DFT results

According to HSE06+D3(BJ), C13H10N4O5 (C2) (under an applied pressure of 2 GPa) has a calculated band gap Eg of 2.70 eV.